crystal; symmetry; system; method; remark; result
gas-phase dissociation GeCl2(SMe2) → GeCl2 + Me2S; -; -; CCSD(T)//ωB97X-D3(BJ); not checked against measurements; bond dissociation energy at 0 K 0.78 eV
amorphous In-Zn oxide (In:Zn = 1:2); -; "O atom (neighbours Zn at 1.90 Å (which has 4 O), Zn at 1.92 Å (4 O), Zn at 1.96 Å (4 O), Zn at 2.16 Å (4 O); 3.8 Å from the defect) at an O vacancy holding one H (charge -1; as H on metal; the missing O was bonded to 2 In and 2 Zn; nearest metals Zn at 1.9 Å, In at 1.9 Å, Zn at 2.4 Å, In at 2.6 Å and Zn at 3.0 Å)"; LAK on r2SCAN geometries; "such values missed their lab check; a learned potential made the glass; it may ionize in a larger cell; metals trap two of the electrons, and in HSE06 such forms are almost never as stable as charge +1"; "C_Q(¹⁷O) 2.91 MHz; η (EFG) 0.53"
amorphous In-Ga oxide (In:Ga = 1:1); -; "In atom (bonded to 6 O; 3.90 Å from the defect) at interstitial H (charge -1; as H on metal; nearest metals In at 1.7 Å, Ga at 2.7 Å, In at 2.8 Å, Ga at 2.8 Å and Ga at 3.4 Å)"; r²SCAN; "not checked against measurements; a learned potential made the glass; usually not the lowest form at this charge; without the cell's charged background, about 0.2 eV higher per unit of positive charge; with the core hole its sign may differ"; "initial-state In 1s core-level shift (CLS) from the mean In binding energy in the defect-free film -0.05 eV; initial-state chemical shift of the In 1s XPS binding energy from the same atom's defect-free value 0.00 eV"
gaseous Ge(hmds)(OH); -; name: (bis(trimethylsilyl)amido)(hydroxo)germanium; binary-encounter-Bethe (BEB) theory on Hartree-Fock orbitals with an ωB97M-V threshold; this method missed its lab check; maximum total EI cross section 30.1 Å²
outward diffusion of H at the stepped Ru(10-15) surface; -; 1.0 H atoms/nm², from its most stable site 2.15 to 4.3 Å deep to that up to 2.15 Å deep; rev-vdW-DF2; "not checked against measurements; not the effective barrier, as the route passes a lower minimum that would trap the atom"; transition-state energy relative to the initial state, excluding zero-point energy 0.54 eV
amorphous indium gallium zinc oxide with an atomic ratio of In:Ga:Zn = 1:4:1; -; "H atom (of a hydroxyl; nearest O at 0.970 and 2.38 Å; its O has Ga at 1.87 Å (which has 4 O), In at 2.37 Å (6 O)) at interstitial H (charge -1; as a hydroxyl; nearest metals Ga at 2.4 Å, In at 2.7 Å, Ga at 3.0 Å, Ga at 3.3 Å and Ga at 3.4 Å)"; r²SCAN; "such values missed their lab check, which had only other elements; a learned potential made the glass; metals trap two of the electrons, and in HSE06 such forms are almost never as stable as charge +1; includes a lasting rearrangement of the glass"; "²H quadrupolar coupling constant (C_Q) 0.286 MHz; η (EFG) 0.07"
hexagonal lanthanum oxide; P3̄m1; zirconium dopant on a lanthanum site, charge 0, spin 1/2, about Cs symmetry, nucleus: Zr with 5 O at 2.06 to 2.17 Å, part of the defect and with the most spin; r2SCAN on HSE06 geometries; "hardly checked against measurements for such a metal; this charge is never the stable one; much of the isotropic part may be the PAW potential's error; the isotropic part is numerically unsure by about 3 MHz; the orbital term is left out, and may be large; the isotropic part lacks core polarization; in a test radical the isotropic part was over 25% off the all-electron value"; isotropic component of the ⁹¹Zr hyperfine tensor -44.5 MHz
alpha-Al2O3; R-3c; Ca on Al's site next to interstitial H, charge +2, spin 1, about C1 symmetry, nucleus: Al with 6 O at 1.80 to 2.12 Å, 5.85 Å from the atom with the most spin; PBEsol on HSE06 geometries; the sign means little, as η is near 1; e²qQ/h of ²⁷Al -6.33 MHz
Co(CH₂CHCH₂)(CO)₃* → Co(CH₂CHCH)(CO)₃* + H* step on Si-terminated CoSi₂(111) at a N(CH₃)₂ precoverage of 2.7 nm⁻²; -; 1.49 nm² cell; harmonic transition-state theory on r2SCAN+rVV10//rev-vdW-DF2; "the same calculation in rev-vdW-DF2 missed its lab check on clean surfaces' barriers; any barrier to entering the layer is left out; may be too fast, as any rise to the separated fragments isn't counted"; log₁₀ of the reaction probability per gas-surface collision at 300 °C, without blocking by the layer -0.1
O interstitial near the interface between Al₂O₃ and Ga-terminated GaAs(001); -; 2.4 Å into the GaAs from interface 2, the lower cation-terminated (001) face of GaAs against Al2O3, bonded to 1 As + 1 Ga at charge 0, bonded to 4 Ga at charge -2; HSE06; "one site in one model; shallow levels aren't counted"; lowest-energy charge state over the entire GaAs bandgap 0.00 e
bilayer of WSiGeN4 (N-Si-N-W-N-Ge-N from the bottom) in AbBcBbA AbBcBbA stacking; -; sites lettered from the bottom, anions in capitals; optB86b-vdW; not checked against measurements; "energy vs. the AbBcBbA BcCaCcB stacking 60.79 meV per unit cell; distance from the top atomic plane of the lower layer to the bottom atomic plane of the upper layer 3.449 Å; electrostatic potential jump from the vacuum below to the vacuum above -985.4 mV"
zircon (ZrSiO₄); -; yttrium dopant on a zirconium site, charge +1, spin 1, about C1 symmetry, nucleus: Zr with 8 O at 2.06 to 2.31 Å, 7.08 Å from the atom with the most spin; PBEsol on HSE06 geometries; "the isotropic part is numerically unsure by about 3 MHz; the isotropic part lacks core polarization"; isotropic component of the ⁹¹Zr hyperfine tensor 3.43 MHz
Ni₂Al₃; P3̄m1; vacancy-mediated potassium diffusion, on Ni's site, paired with a vacancy of Ni; r²SCAN; "not checked against measurements; an upper bound; activation energies built on it missed their lab check"; "in-plane migration barrier, (001) plane 3.50 eV; upper-bound activation energy for migration in three dimensions 4.19 eV; highest transition-state energy among the impurity hops, referenced to the ground-state impurity–vacancy complex 2.96 eV"
metathesis reaction Ti(CH₃)₃Cl + Al(CH₃)₃ → Ti(CH₃)₄ + Al(CH₃)₂Cl in the gas phase; -; -; CCSD(T)//ωB97X-D3(BJ); not checked against measurements; ΔH_r(T = 298 K) 33.8 kJ/mol
Sr,Ta-codoped polar orthorhombic HfO₂ (Pca2₁) with 3.12% Sr and 6.25% Ta on the cation sites; -; stress-free, one quasi-random Hf29Ta2SrO64 cell; r2SCAN+rVV10; not checked against measurements; mean high-frequency relative permittivity 4.77
otherwise adsorbate-free Ge(001)-(2×1); -; reaction F* + H* → HF(g) (recombinative desorption) at facing atoms of two dimer rows (Ge-F and Sn-H), 2.56 nm² cell; HSE06-D3(BJ)//r2SCAN+rVV10; r2SCAN+rVV10 missed its lab check on barriers; "activation energy barrier (E_a) 1.51 eV; reverse barrier from the adsorbed products 1.07 eV"
TiB2; P6/mmm; Pt migration by the vacancy mechanism, on Ti's site, paired with a vacancy of Ti; r²SCAN; -; "Bader charge on Pt at the saddle point -0.46 e; magnetic moment of Pt at the transition state 0 μ_B; V_rel (saddle point) 7.8 Å³; minimum Pt-B distance at the transition state 2.23 Å; minimum Pt-Ti distance at the transition state 2.64 Å"
monoclinic zirconia; -; niobium-strontium pair (Nb(Zr)–Sr(Zr)), in its lowest form at each charge; r²SCAN; "the supercell may bias an open shell's anisotropy; not checked against measurements"; "sensitivity of the defect formation energy to biaxial tensile strain in the (001) plane, charge state -2, electron chemical potential at the VBM -264 meV/%; strain sensitivity of the charged-state formation energy at the VBM, q = -2, uniaxial tensile stress along [100], signed per unit tensile strain -136 meV/%"
the reaction H2O* + Cl* → HCl* + OH* on Ir(111) precovered with 7.8 Cl per nm²; -; 1.03 nm² cell; rev-vdW-DF2; "not checked against measurements; the layer rearranges into a higher form than its reference, and a lower one may exist; the search may have missed a lower arrangement of the layer"; ΔE_rxn (species adsorbed separately) 1.15 eV
amorphous indium gallium zinc oxide with an atomic ratio of In:Ga:Zn = 3:2:1; -; "O atom (bonded to 2 In and 1 Ga; to 3 In and 1 Ga without the defect; 2.12 Å from the defect) at an O vacancy (charge +2; the missing O was bonded to 2 In, 1 Ga and 1 Zn; nearest metals In at 2.4 Å, In at 2.5 Å, Ga at 2.6 Å, Zn at 2.9 Å and Zn at 3.0 Å)"; r²SCAN; "not checked against measurements; a learned potential made the glass; without the cell's charged background, about 0.2 eV higher per unit of positive charge; with the core hole its sign may differ"; "initial-state O 1s core-level shift (CLS) from the mean O binding energy in the defect-free film 0.08 eV; initial-state chemical shift of the O 1s XPS binding energy from the same atom's defect-free value -0.23 eV"
amorphous Ga-Zn mixed oxide with a molar Ga-to-Zn ratio of 5:1; -; "O atom (bonded to 3 Ga; 2.87 Å from the defect) at an O vacancy (charge 0; the missing O was bonded to 2 Ga and 1 Zn; nearest metals Ga at 1.6 Å, Ga at 1.6 Å, Zn at 2.3 Å, Ga at 2.9 Å and Ga at 3.2 Å)"; r²SCAN; "not checked against measurements; a learned potential made the glass; with the core hole its sign may differ"; "initial-state O 1s core-level shift (CLS) from the mean O binding energy in the defect-free film 0.39 eV; initial-state chemical shift of the O 1s XPS binding energy from the same atom's defect-free value -0.10 eV"
the aqueous conversion of [Sr(C6H6O7)(H2O)6] (dodecahedral, singlet, ligand bound by 2 carboxyl O, protonated at alcohol O and carboxyl O) to [Sr(C6H6O7)(H2O)7] (dodecahedral, singlet, ligand bound by 1 carboxyl O, protonated at alcohol O and carboxyl O); -; "balanced by liquid water; ligand, in any protonation state: citrate"; ωB97M-V/SMD//B3LYP-D4 with no outer waters; not checked against measurements; ΔG°(25 °C) 7.5 kJ/mol
interstitial hydrogen near the interface between Si₂N₂O and Si(001); -; 0.4 Å into the amorphous Si2N2O from interface 2, bonded to 1 N at charge +1, bonded to 1 N at charge -1; HSE06; "one site in one model; a metastable level; the H stays a proton, with its electrons on the stack's own atoms; this method missed its lab check"; "E − E_v of Si for the vertical -1 → 0 transition 0.58 eV; Franck-Condon relaxation energy in charge state 0 after the vertical transition from -1 0.33 eV; configuration coordinate displacement ΔQ for the 0/-1 transition 2.5 amu^½ Å"
Hf₀.₅Zr₀.₅O₂ in the orthorhombic Pbcn structure with 12.5% Ti substitution on the cation sublattice; -; clamped to the polar phase's (001) plane at -2% biaxial strain, in its own lowest orientation, one quasi-random Hf14Zr14Ti4O64 cell; HSE06 on r2SCAN+rVV10 geometries; not checked against measurements; calculated E_g (counting any defect levels) 5.1 eV
reaction of HCl with GaF₂(H₂O)–OGa(OH)₂(H₂O) (model compound for Ga₂O₃) that cleaves the Ga–O linkage in aqueous solution; -; 3 further explicit waters, etchant at 1 mol/L, its parts already together, a path on which the metal first binds the new group; r2SCAN-D4/SMD//B3LYP-D4; "this method missed its lab check; includes the metal's uptake of water; the metal may hold too few waters; forms with a further bridge, which can be much lower, were left out"; "free energy of the pre-reaction complex with respect to the isolated reactants at 25 °C -59.6 kJ/mol; Gibbs free energy of the first transition state (Ga-Cl bond formation) relative to the separated reactants at 25 °C -24.2 kJ/mol; relative Gibbs energy ΔG of the intermediate (bond uncleaved, incoming non-water group bound to the metal, 25 °C, separated reactants as zero) -64.3 kJ/mol; Gibbs free energy of TS2 (Ga–O bond cleavage) relative to the separated reactants at 25 °C -33.7 kJ/mol"
O vacancy close to the Ge(001)/GeO₂ interface; -; 2.1 Å into the amorphous GeO2 from interface 1, total charge 0, reaction: Ge-Ge + HF → Ge-F + H-Ge; RPBE; "one path at one site in one model; not checked against measurements"; "apparent reaction barrier measured from the isolated neutral site and gaseous HF 2.25 eV; E_FS relative to neutral site + HF(g) 0.76 eV"
vanadium disilicide; P6₂22; isolated [0001] wire in vacuum, 0.61 nm in diameter,, 15 atoms per repeat, as V5Si10; r²SCAN; "partly reconstructed from the ideal cut; magnetic here, unlike the bulk, perhaps spuriously; functionals differ widely on its moments; its moments gain little, and may vanish with more k-points"; electronic density of states at the Fermi energy, N(E_F) 0.274 states/(eV atom)
amorphous Ga-Zn mixed oxide with a molar Ga-to-Zn ratio of 1:1; -; "O atom (bonded to 2 Ga and 1 Zn; 3.74 Å from the defect) at an O vacancy with one H 2.5 Å away (charge -1; as H on metal; the missing O was bonded to 1 Ga and 2 Zn; the metals nearest to the vacant site are Ga at 1.6 Å, Zn at 1.7 Å, Zn at 2.2 Å, Ga at 2.9 Å and Ga at 3.3 Å)"; r²SCAN; "such values missed their lab check; a learned potential made the glass; metals trap two of the electrons"; "C_Q(¹⁷O) 4.49 MHz; η (EFG) 0.38"
clean rutile GeO₂(110) slab; -; ordered monolayer of the amine C10H6F17N (R-NH2 → RNH2*, R = 1H,1H,2H,2H-perfluorodecyl), 2.24 molecules per nm², 2 per cell; r2SCAN+rVV10 on rev-vdW-DF2 geometries; "this kind of calculation missed its lab check; sensitive to the slab's thickness; such changes were mostly too negative"; ΔΦ (vacuum level shift, no band bending) -1.60 eV
subsurface interstitial F under the Ni/Si-terminated NiSi(010) surface; -; axes b < a < c, the most weakly bound atom of an adsorbed layer of 5.2 F atoms/nm² (3 per cell), with the others left on the surface, most stable site up to 2.15 Å deep; BEEF-vdW on rescaled rev-vdW-DF2 geometries; "the same calculation in rev-vdW-DF2 missed its lab check on pure metals; a host atom moved far off its site; metastable, as a structure with a displaced host atom lies lower"; energy relative to the adsorbed state F* 3.81 eV
reaction Si2Cl6* → 2 SiCl3* on Si-terminated IrSi(011) (axes b < a < c) precovered with 3.8 PF3 per nm²; -; 1.57 nm² cell; harmonic transition-state theory on RPBE//rev-vdW-DF2; "only an estimate, as no saddle converged; may be too fast, as any rise to the separated fragments isn't counted; the reactant is unbound in this method, so this means little"; "lg(k_fwd/s⁻¹) at 200 °C -37.0; lg(k_fwd/s⁻¹) at 300 °C -28.5; lg(k_fwd/s⁻¹) at 400 °C -22.5"
α-cristobalite SiO₂(101) with a single-silanol surface concentration of 4.9 × 10¹⁴ cm⁻²; -; "reaction O-Zr(NEtMe)3* → O-Zr(NEtMe)(NMeCHMe)* + HNEtMe (hydrogen transfer between ligands; following O-H* + Zr(NEtMe)4 → O-Zr(NEtMe)3* + HNEtMe; the grafted Zr is bonded to one O and one OH of the surface), 1.63 nm² cell"; RPBE//r2SCAN+rVV10; not checked against measurements; reaction barrier 1.39 eV